Calculations on a Zn atom (bonded to 5 O; to 4 O without the defect; 3.31 Å from the defect) at interstitial H (charge +1; as a hydroxyl; nearest metals Zn at 2.4 Å, Zn at 2.4 Å, Zn at 2.5 Å, Zn at 2.6 Å and In at 2.6 Å) in a-InZnO (In:Zn = 1:2) with r²SCAN (remark: not checked against measurements; a learned potential made the glass; without the cell's charged background, about 0.2 eV higher per unit of positive charge; with the core hole its sign may differ) yield a Zn 1s binding energy shift in the initial-state approximation, relative to the Zn mean in the pristine film of 0.02 eV and an initial-state Zn 1s core-level shift (CLS) from the same atom's binding energy in the pristine structure of 0.03 eV. Calculations on a Zn atom (bonded to 5 O; to 4 O without the defect; 2.56 Å from the defect) at interstitial H (charge -1; as a hydroxyl; nearest metals Zn at 2.6 Å, Ga at 2.6 Å, Zn at 2.7 Å, Zn at 2.8 Å and Ga at 2.9 Å) in amorphous Ga-Zn oxide (Ga:Zn = 1:1) with r²SCAN (remark: not checked against measurements; a learned potential made the glass; metals trap two of the electrons; without the cell's charged background, about 0.2 eV higher per unit of positive charge; with the core hole its sign may differ) yield a Zn 1s binding energy shift in the initial-state approximation, relative to the Zn mean in the pristine film of -0.43 eV and an initial-state Zn 1s core-level shift (CLS) from the same atom's binding energy in the pristine structure of -0.81 eV. Calculations on a Zn atom (bonded to 4 O; 2.36 Å from the defect) at an O vacancy holding two H (charge 0; as two H on metals; the missing O was bonded to 4 Zn; nearest metals Zn at 2.0 Å, Zn at 2.1 Å, Zn at 2.4 Å, Zn at 2.8 Å and Zn at 2.9 Å) in amorphous Ga-Zn oxide (Ga:Zn = 1:5) with r²SCAN (remark: not checked against measurements; a learned potential made the glass; includes a lasting rearrangement of the glass; with the core hole its sign may differ) yield a Zn 1s binding energy shift in the initial-state approximation, relative to the Zn mean in the pristine film of 0.26 eV and an initial-state Zn 1s core-level shift (CLS) from the same atom's binding energy in the pristine structure of 0.12 eV. Calculations on a Zn atom (neighbours O at 1.91, 1.99, 2.00 and 2.07 Å; nearest metal Ga at 2.96 Å; 2.43 Å from the defect) at interstitial H (charge +1; as a hydroxyl; nearest metals Zn at 2.3 Å, Zn at 2.4 Å, Zn at 2.5 Å, Zn at 2.6 Å and In at 2.8 Å) in amorphous oxide with a metal composition of In:Ga:Zn = 1:3:6 with r²SCAN (remark: not checked against measurements; a learned potential made the glass; includes a lasting rearrangement of the glass; without the cell's charged background, about 0.2 eV higher per unit of positive charge; with the core hole its sign may differ) yield a Zn 1s binding energy shift in the initial-state approximation, relative to the Zn mean in the pristine film of -0.38 eV and an initial-state Zn 1s core-level shift (CLS) from the same atom's binding energy in the pristine structure of -0.66 eV. With r²SCAN, we obtain for a Zn atom (bonded to 4 O; 2.43 Å from the defect) at interstitial H (charge +1; as a hydroxyl; nearest metals Zn at 2.3 Å, Zn at 2.4 Å, In at 2.5 Å, In at 2.7 Å and Zn at 2.9 Å) in a-InZnO (In:Zn = 1:5) (remark: not checked against measurements; a learned potential made the glass; without the cell's charged background, about 0.2 eV higher per unit of positive charge; with the core hole its sign may differ) a Zn 1s binding energy shift in the initial-state approximation, relative to the Zn mean in the pristine film of -0.04 eV and an initial-state Zn 1s core-level shift (CLS) from the same atom's binding energy in the pristine structure of 0.14 eV. With r²SCAN, we obtain for a Zn atom (bonded to 4 O; 3.90 Å from the defect) at interstitial H (charge +1; as a hydroxyl; nearest metals Ga at 2.5 Å, In at 2.5 Å, Ga at 2.8 Å, Zn at 2.9 Å and In at 2.9 Å) in amorphous oxide with a metal composition of In:Ga:Zn = 2:1:3 (remark: not checked against measurements; a learned potential made the glass; without the cell's charged background, about 0.2 eV higher per unit of positive charge; with the core hole its sign may differ) a Zn 1s binding energy shift in the initial-state approximation, relative to the Zn mean in the pristine film of 0.26 eV and an initial-state Zn 1s core-level shift (CLS) from the same atom's binding energy in the pristine structure of 0.10 eV. Calculations on a Zn atom (bonded to 5 O; 3.64 Å from the defect) at interstitial H (charge -1; as H on metal; nearest metals Zn at 1.6 Å, Zn at 1.7 Å, Zn at 2.7 Å, In at 2.9 Å and Zn at 3.2 Å) in a-InZnO (In:Zn = 1:3) with r²SCAN (remark: not checked against measurements; a learned potential made the glass; usually not the lowest form at this charge; includes a lasting rearrangement of the glass; without the cell's charged background, about 0.2 eV higher per unit of positive charge; with the core hole its sign may differ) yield a Zn 1s binding energy shift in the initial-state approximation, relative to the Zn mean in the pristine film of 0.07 eV and an initial-state Zn 1s core-level shift (CLS) from the same atom's binding energy in the pristine structure of 0.03 eV. Calculations on a Zn atom (bonded to 4 O; 2.52 Å from the defect) at an O vacancy holding two H (charge +2; as one H on metal and a hydroxyl; the missing O was bonded to 1 Ga and 3 Zn; nearest metals Ga at 1.7 Å, Zn at 2.1 Å, Zn at 2.3 Å, Zn at 2.9 Å and Ga at 3.4 Å) in a-GaZnO (Ga:Zn = 1:2) with r²SCAN (remark: not checked against measurements; a learned potential made the glass; without the cell's charged background, about 0.2 eV higher per unit of positive charge; with the core hole its sign may differ) yield a Zn 1s binding energy shift in the initial-state approximation, relative to the Zn mean in the pristine film of 0.74 eV and an initial-state Zn 1s core-level shift (CLS) from the same atom's binding energy in the pristine structure of 0.96 eV. Calculations on a Zn atom (bonded to 4 O; 3.76 Å from the defect) at an O vacancy holding one H (charge -1; as H on metal; the missing O was bonded to 3 Ga; nearest metals Ga at 1.7 Å, Ga at 2.0 Å, Ga at 2.2 Å, Ga at 3.0 Å and Zn at 3.3 Å) in melt-quenched amorphous InGaZnO4 (quench rate 3 K/ps) with r²SCAN (remark: not checked against measurements; a learned potential made the glass; metals trap two of the electrons, and in HSE06 such forms are almost never as stable as charge +1; without the cell's charged background, about 0.2 eV higher per unit of positive charge; with the core hole its sign may differ) yield a Zn 1s binding energy shift in the initial-state approximation, relative to the Zn mean in the pristine film of -0.18 eV and an initial-state Zn 1s core-level shift (CLS) from the same atom's binding energy in the pristine structure of 0.00 eV.